Crystal; Space group; System; Functional; Remark; Result
InGaZnO4 (amorphous, low density, 5.24 g/cm³); -; O atom (bonded to 2 In and 1 Ga at 1.82 to 2.13 Å), defect-free, quenched sample 7; LAK on r²SCAN geometries; "such values missed their lab check; a learned potential made the glass"; C_Q (e²qQ/h) of ¹⁷O 4.05 MHz
amorphous TiO2 with 4.1 OH per nm²; -; "reaction MoCl5 → MoCl4* + Cl* at a full inhibitor layer of (dimethylamino)trimethylsilane (bound by SiMe3(NMe2) + H* → SiC3H9* + C2H7N; 3.4 per nm²), less one molecule per cell,, 1.46 nm² cell"; HSE06-D3(BJ)//r²SCAN+rVV10; "not checked against measurements; from a constrained structure, not a true saddle; one patch of a glass that a learned potential made"; "transition-state energy referenced to the reactants at infinite separation -0.83 eV; activation barrier from the adsorbed state 0.23 eV; inhibitor-induced shift in transition-state energy (inhibited minus uninhibited surface, each at its best site) 0.74 eV"
CoAl (cobalt monoaluminide); Pm-3m, no. 221; one B atom captured by the Al monovacancy, B next to 8 Co and 6 Al, including the vacancy's formation, B taken from α-rhombohedral B, removed Al referred to the pure element; r²SCAN+rVV10 on rescaled r²SCAN geometries; "not checked against measurements; run without spin, though r2SCAN would give the crystal moments"; solution energy E_sol excluding zero-point energy 2.22 eV
NbP; I41md; slip by [010] on (001), between atomic planes 1.91 Å apart; r2SCAN; -; length of the slip vector, b 3.340 Å
gaseous CoF(NH2)⁺; -; cation of: amidofluorocobalt; ωB97M-V//ωB97X-D3(BJ); a ground state's spin is unsure; spin multiplicity of the ground state 5
diamond cubic elemental silicon; -; Te–F complex (Te_Si–F_i), charge +1; r2SCAN; "such values missed their lab check; one k-point can split like atoms by about 0.3 eV; the frozen core may make Si's shifts 10 to 20% too large"; "ΔEB(Si 2p) w.r.t. perfect bulk (initial-state approx., 1 atom, 0.6 Å from defect center) 0.92 eV; average change in silicon 2p binding energy from its perfect-crystal value for 3 atoms 2.5 Å from the defect center (initial-state approximation) 0.11 eV; average change in silicon 2p binding energy from its perfect-crystal value for 3 atoms 3.9 Å from the defect center (initial-state approximation) 0.15 eV; average change in silicon 2p binding energy from its perfect-crystal value for 3 atoms 4.0 Å from the defect center (initial-state approximation) 1.00 eV; average change in silicon 2p binding energy from its perfect-crystal value for 3 atoms 4.5 Å from the defect center (initial-state approximation) 0.08 eV; average change in silicon 2p binding energy from its perfect-crystal value for 5 atoms 4.6 Å from the defect center (initial-state approximation) 0.38 eV"
4-atom Ir cluster on the Pt(111) surface; -; lowest form found, unreacted with the surface; PBEsol; the same calculation in r2SCAN+rVV10 missed its lab check; "per-atom dissociation energy of the supported cluster into isolated adatoms 1.07 eV; detachment energy of one atom to an isolated adatom 1.56 eV; energy per atom above the bulk-metal reference 1.73 eV; average energy per atom needed to remove all atoms of the cluster from the surface to vacuum as free atoms 6.65 eV; ΔE of fission into supported clusters of size 2 and 2 1.85 eV"
Ni2Al3; P-3m1; 0.2 at.% excess Ni; r²SCAN + transition-state theory with r²SCAN vibrations; "this method missed its lab check on diffusion in compounds; leaves out a mechanism that could be faster; a lower path may exist"; "activation energy for net-transport (non-tracer) diffusion of Ni along the c axis at 300 °C 4.10 eV; log₁₀(Dc / cm² s⁻¹) for net Ni transport at 100 °C (non-tracer) -53.4; log₁₀(Dc / cm² s⁻¹) for net Ni transport at 300 °C (non-tracer) -34.1; log₁₀(Dc / cm² s⁻¹) for net Ni transport at 400 °C (non-tracer) -28.7; pre-exponential factor of the net-transport (non-tracer) diffusion coefficient of Ni along the c axis 90 cm²/s; activation volume for net-transport (non-tracer) diffusion of Ni along the c axis 0.50 atomic volumes"
dissociation step *CHCHCCHCH → *CHCHC + *C2H2 on the Al-terminated (001) facet of theta-phase CuAl2; -; -; optB88-vdW//rev-vdW-DF2; not checked against measurements; reaction energy E_rxn, non-interacting separate adsorbates 0.58 eV
bare C54-TiSi2(001); -; N atom (bonded to 2 H and N, and to Ti of the surface) of intact adsorbed N2H4, coverage 0.64 per nm²; r²SCAN ΔSCF on r²SCAN+rVV10 geometries; "its lab check passed, but had no case like this; the thin slab distorts; the surface is metastable, as it has a lower form"; binding energy Eb of the nitrogen 1s level with respect to the Fermi energy after calibration to one experimental line 401.17 eV
ligand substitution [Ru(H2O)6]²⁺ + C6H4N3⁻ ⇄ [Ru(C6H4N3)(H2O)5]⁺ + H2O in aqueous medium; -; ligand, in any protonation state: benzotriazole; r²SCAN-D4/SMD//B3LYP-D4 with no outer waters; "the same calculation in ωB97M-V/SMD missed its lab check; the method's mean absolute error on like measurements is 8.8 log units"; decadic logarithm of the complexation constant at 25 °C 21.1
gas-phase reaction MoSCl2⁻ → MoCl2⁻ + S; -; -; ωB97M-V//ωB97X-D3(BJ); not checked against measurements; fragmentation energy at 0 K 4.63 eV
gaseous IrHF2; -; name: difluorohydridoiridium; ωB97X-D3(BJ); -; "Hirshfeld charge q(Ir) 0.37 e; Hirshfeld charge q(H) 0.04 e; q_Hirshfeld per F atom -0.20 e; Hirshfeld spin density on Ir 1.57; Hirshfeld spin density on H 0.00; Hirshfeld ρs per F atom 0.22"
the fcc Cu(111) / D022 Al3Ta(112) junction; -; listed from the bottom up, matched at 15:3 surface cells, strained by up to 2.4%, each crystal's close-packed rows turned from the last one's by 11°; PBEsol with spin–orbit coupling + Landauer transport; "the same calculation in r2SCAN missed its lab check on sharp joins of pure metals; an idealized interface; sensitive to the cell, as the crystal has few channels"; "resistance-area product 7.74 fΩ m²; mean probability of electron backscattering into the lower Cu for incidence from that side 92.8 %; averaged electron reflection probability from the overlying Al3Ta side 32.2 %; G/A (Landauer) 0.08076 ×10¹⁵ S/m²"
O-covered TiN(111) (1 ML O in the sites the next N layer would occupy), 1/3 of the O carrying H; -; reaction O-H* + Ru(chd)(CO)3 → O-Ru(CO)3(chd·H)* (Ru(chd)(CO)3 = tricarbonyl(1,3-cyclohexadiene)ruthenium), 0.93 nm² cell; RPBE//r²SCAN+rVV10; not checked against measurements; reaction energy from the separated reactants to the adsorbed products 1.29 eV
amorphous Al2O3 with 7.2 OH per nm²; -; "reaction O-H* + MoCl5 → O-MoCl4* + HCl at a full inhibitor layer of hexafluoroacetylacetone (enol) (bound by Hhfac + OH* → C5HO2F6* + H2O; 2.7 per nm²), less one molecule per cell,, 1.11 nm² cell, gas at 10 Pa"; transition-state theory on r²SCAN+rVV10; "not checked against measurements; one patch of a glass that a learned potential made; the slab has a lower form; with estimated vibrations"; "lg(r_net / s⁻¹) per site, competing pathways excluded, T = 250 °C 1.2; lg(r_net / s⁻¹) per site, competing pathways excluded, T = 400 °C 0.5; lg(r_net / s⁻¹) per site, competing pathways excluded, T = 550 °C 0.1"
α-cristobalite SiO2(101) surface with 4.9 single silanol groups per nm²; -; "C atom (in a molecule with no bond to the surface; bonded to 2 C; one of 2 alike) of intact adsorbed 3-hexyne, coverage 0.61 per nm²"; r²SCAN on r²SCAN+rVV10 geometries; -; "Bader atomic charge q(C) in the electronic ground state -0.66 e; atoms-in-molecules (AIM) charge on C with the core vacancy present and its charge counted -1.30 e; Bader electrons gained by the adsorbate upon core-hole creation (overestimates the charge transfer) 0.07"
precursor complex in the gas-phase ligand metathesis of Co(CH2CHCH2)(CO)3 with AlCl3 giving CoCl(CO)3 and Al(CH2CHCH2)Cl2; -; singlet; PW6B95-D3(BJ)//ωB97X-D3(BJ); not checked against measurements; ΔH(298 K) relative to separated reactants -75.2 kJ/mol
an O vacancy with added N near the interface of amorphous SiO2 on amorphous InGaZnO4 (model 2); -; 0.5 Å into the amorphous InGaZnO4 from interface 1; HISS; "one site in one model; a metastable level in HSE06; includes a wider rearrangement of the stack; the same calculation in HSE06 missed its lab check"; "ε(+3/+2) − E_VBM, a-InGaZnO4 1.30 eV; ε(+2/+1) − E_VBM, a-InGaZnO4 1.77 eV"
a vacancy of S in free-standing monolayer 2H-MoS2; -; -; dielectric-dependent range-separated hybrid r²SCAN; -; "most stable charge state for EF at midgap 0.00 e; most positive stable charge state 1 e; lowest thermodynamically stable charge state -1 e"
CH3* + O* → CH2* + OH* on Ru(0001); -; -; harmonic transition-state theory on RPBE//rev-vdW-DF2; -; "log10 of the forward rate constant in s⁻¹ at 200 °C, per site at unit coverages -1.9; log10 of the forward rate constant in s⁻¹ at 300 °C, per site at unit coverages 0.7; log10 of the forward rate constant in s⁻¹ at 400 °C, per site at unit coverages 2.6; log10 of the backward rate constant in site⁻¹ s⁻¹ at 300 °C and unit coverages 5.0"
4H-carborundum; -; interstitial Mo, in its lowest form at each charge; HSE06; not checked against measurements; "minimum principal component of the elastic dipole tensor for q = 0 (positive = expansive) 7.4 eV; median of the three elastic dipole tensor eigenvalues for the defect with charge 0 (positive when the crystal tends to expand) 26.6 eV; maximum eigenvalue of the elastic dipole tensor Pij for q = 0 (positive = expansive) 26.6 eV"
isolated neutral Kr–Nb atom pair; -; lowest electronic state found, positive if the Nb end is positive; scalar-relativistic r²SCAN; -; "μ at 1.3 Å separation -0.43 D; μ at 1.4 Å separation -0.12 D; μ at 1.5 Å separation -0.16 D; μ at 1.6 Å separation -0.35 D; μ at 1.8 Å separation -0.76 D; μ at 2 Å separation -1.13 D"
a single Mo adatom on bare AlN(10-10); -; unreacted with the surface; rev-vdW-DF2; the same calculation in r2SCAN+rVV10 missed its lab check; energy gain on adsorption of an isolated atom, E(slab) + E(free atom) − E(adatom/slab) 2.76 eV
the reaction cyclo[CCHCHCHCH]* → CHCHCHCHC* on Si-terminated TiSi(210) (axes b < c < a); -; -; RPBE//rev-vdW-DF2; a much lower path may exist; forward activation barrier from the adsorbed reactant 1.82 eV
amorphous In-Ga-Zn-O (In:Ga:Zn = 2:1:1); -; "O atom (bonded to 1 In and 2 Ga; 3.93 Å from the defect) at an O vacancy holding one H (charge +1; as H on metal; the missing O was bonded to 3 In and 1 Zn; nearest metals In at 1.9 Å, In at 2.2 Å, In at 2.3 Å, Ga at 3.5 Å and Zn at 3.5 Å)"; LAK on r²SCAN geometries; "such values missed their lab check; a learned potential made the glass; includes a lasting rearrangement of the glass"; C_Q (e²qQ/h) of ¹⁷O 5.31 MHz
half-Heusler MgNiSb; F-43m, no. 216; r2SCAN structure; LAK + Boltzmann transport with a constant mean free path; the same calculation in r2SCAN missed its lab check; low-field Hall coefficient R0 at T = 295 K 2.24 ×10⁻¹⁰ m³/C
electron-impact dissociative attachment of LuF2 gas forming LuF and F⁻; -; -; CCSD(T)//ωB97X-D3(BJ); not checked against measurements; 0 K thermochemical threshold energy 2.37 eV
sinoite (disilicon dinitride oxide); -; Fe incorporated on the Si sublattice, charge 0, spin 2, about C1 symmetry; r²SCAN on HSE06 geometries; -; "total iron spin population 3.33 electrons; total nitrogen spin population 0.40 electrons; total oxygen spin population 0.17 electrons; total silicon spin population 0.10 electrons"
Ge (germanium); Fd-3m, no. 227; coherent twin boundary with (111) as the twin plane, with 10×10²⁰ free electrons per cm³; LDA on r²SCAN geometries; not checked against measurements; planar fault energy 17.5 mJ/m²
exchange reaction RuF5(g) + BH3(g) → RuHF4(g) + BH2F(g); -; -; CCSD(T)//ωB97X-D3(BJ); not checked against measurements; ΔHr(T = 298 K) -247.6 kJ/mol
dissociative electron attachment to gas-phase TaCl3(NH2) producing TaCl3⁻ and NH2; -; -; CCSD(T)//ωB97X-D3(BJ); "not checked against measurements; a ground state's spin is unsure"; 0 K thermochemical threshold energy 2.70 eV